r²SCAN run on ZrNiAl in P-62m, (11-21) surface (remark: on the NiAl side of (11−21), next to Ni) finished: dissociation barrier of adsorbed H2 (r2SCAN) = 0.01 eV, r2SCAN transition-state energy for H2 dissociation = -0.53 eV
r²SCAN run on (0001)-oriented SnIrMg2 surface in P63/mmc (remark: on (0001), next to Ir and Mg) finished: dissociation barrier of adsorbed H2 (r2SCAN) = 0.63 eV, dissociative adsorption barrier of gas-phase H2 (r2SCAN) = 0.576 eV, r²SCAN co-adsorption energy of adjacent H2 fragments = -0.17 eV, r2SCAN transition-state energy for H2 dissociation = 0.58 eV
r²SCAN run on (31-1)-oriented Ta2Hf2C3 surface in C2/m (remark: on (31−1), next to Ta) finished: dissociation barrier of adsorbed H2 (r2SCAN) = 0.10 eV, r2SCAN transition-state energy for H2 dissociation = -0.16 eV
r²SCAN run on (10-10)-oriented C14 Al2Zr surface (remark: on (10−10), next to Zr) finished: dissociation barrier of adsorbed H2 (r2SCAN) = 0.35 eV, r2SCAN transition-state energy for H2 dissociation = -0.03 eV
r²SCAN run on (110)-oriented V3BaO6 surface in Immm (remark: on (110), next to Ba, O and V) finished: dissociation barrier of adsorbed H2 (r2SCAN) = 0.77 eV, dissociative adsorption barrier of gas-phase H2 (r2SCAN) = 0.683 eV, r2SCAN transition-state energy for H2 dissociation = 0.68 eV
r²SCAN run on tetrataenite (NiFe), (101) surface (remark: on (101), next to Fe) finished: dissociation barrier of adsorbed H2 (r2SCAN) = 0.05 eV, r2SCAN transition-state energy for H2 dissociation = -0.10 eV
r²SCAN run on (001)-oriented Cu9BaSi4 surface in I4/mcm (remark: on (001), next to Cu) finished: dissociation barrier of adsorbed H2 (r2SCAN) = 0.50 eV, dissociative adsorption barrier of gas-phase H2 (r2SCAN) = 0.435 eV, r2SCAN transition-state energy for H2 dissociation = 0.43 eV
r²SCAN run on (130)-oriented GaV3N surface in Cmcm (remark: on (130), next to V) finished: dissociation barrier of adsorbed H2 (r2SCAN) = 0.08 eV, r2SCAN transition-state energy for H2 dissociation = -0.42 eV
r²SCAN run on (110)-oriented zinc-blende MgSe surface (remark: on (110), next to Mg and Se) finished: dissociation barrier of adsorbed H2 (r2SCAN) = 1.52 eV, dissociative adsorption barrier of gas-phase H2 (r2SCAN) = 1.395 eV, r²SCAN co-adsorption energy of adjacent H2 fragments = 1.08 eV, r2SCAN transition-state energy for H2 dissociation = 1.40 eV
r²SCAN run on (010)-oriented CdCu2GeTe3Se surface in Cm (remark: on (010), next to Cu) finished: dissociation barrier of adsorbed H2 (r2SCAN) = 0.66 eV, dissociative adsorption barrier of gas-phase H2 (r2SCAN) = 0.588 eV, r2SCAN transition-state energy for H2 dissociation = 0.59 eV
r²SCAN run on (112)-oriented scheelite-type W2NdNaO8 surface in I-4 (remark: on the second side of (112), next to Nd and O) finished: dissociation barrier of adsorbed H2 (r2SCAN) = 0.97 eV, dissociative adsorption barrier of gas-phase H2 (r2SCAN) = 0.788 eV, r2SCAN transition-state energy for H2 dissociation = 0.79 eV
r²SCAN run on (10-11)-oriented hexagonal FeBaO3 surface (remark: on (10−11), next to Fe and O) finished: dissociation barrier of adsorbed H2 (r2SCAN) = 0.88 eV, dissociative adsorption barrier of gas-phase H2 (r2SCAN) = 0.804 eV, r2SCAN transition-state energy for H2 dissociation = 0.80 eV
r²SCAN run on (10-10)-oriented In2Hf6N surface in P-3m1 (remark: on (10−10), next to Hf) finished: dissociation barrier of adsorbed H2 (r2SCAN) = 0.16 eV, r²SCAN co-adsorption energy of adjacent H2 fragments = -1.48 eV, r2SCAN transition-state energy for H2 dissociation = -0.17 eV
r²SCAN run on (11-20)-oriented ordered ZnSe0.75S0.25 surface in R3m (remark: on (11−20), next to S and Zn) finished: dissociation barrier of adsorbed H2 (r2SCAN) = 1.14 eV, dissociative adsorption barrier of gas-phase H2 (r2SCAN) = 1.08 eV, r²SCAN co-adsorption energy of adjacent H2 fragments = 0.82 eV, r2SCAN transition-state energy for H2 dissociation = 1.08 eV
r²SCAN run on (102)-oriented ZrCuSiAs-type ZnLaAsO surface (remark: on (102), next to La and O) finished: dissociation barrier of adsorbed H2 (r2SCAN) = 0.74 eV, dissociative adsorption barrier of gas-phase H2 (r2SCAN) = 0.643 eV, r2SCAN transition-state energy for H2 dissociation = 0.64 eV
r²SCAN run on GdCu2O4 in C2/c, (111) surface (remark: on (111), next to Cu and O) finished: dissociation barrier of adsorbed H2 (r2SCAN) = 0.44 eV, r²SCAN co-adsorption energy of adjacent H2 fragments = -0.89 eV, r2SCAN transition-state energy for H2 dissociation = -0.29 eV
r²SCAN run on (011)-oriented Co2Sc7Te2 surface in Imm2 (remark: on the second side of (011), next to Sc) finished: dissociation barrier of adsorbed H2 (r2SCAN) = 0.10 eV, dissociative adsorption barrier of gas-phase H2 (r2SCAN) = 0.001 eV, r2SCAN transition-state energy for H2 dissociation = 0.00 eV
r²SCAN run on (110)-oriented GaNbGe surface in Fdd2 (remark: on (110), next to Nb) finished: dissociation barrier of adsorbed H2 (r2SCAN) = 0.24 eV, r2SCAN transition-state energy for H2 dissociation = -0.21 eV
r²SCAN run on (010)-oriented Cd2MgSe3 surface in Imm2 (remark: on (010), next to Cd and Se) finished: dissociation barrier of adsorbed H2 (r2SCAN) = 1.28 eV, dissociative adsorption barrier of gas-phase H2 (r2SCAN) = 1.217 eV, r²SCAN co-adsorption energy of adjacent H2 fragments = 1.05 eV, r2SCAN transition-state energy for H2 dissociation = 1.22 eV
r²SCAN run on LiCu2Si in Fm-3m, (110) surface (remark: on (110), next to Cu) finished: dissociation barrier of adsorbed H2 (r2SCAN) = 0.50 eV, dissociative adsorption barrier of gas-phase H2 (r2SCAN) = 0.42 eV, r2SCAN transition-state energy for H2 dissociation = 0.42 eV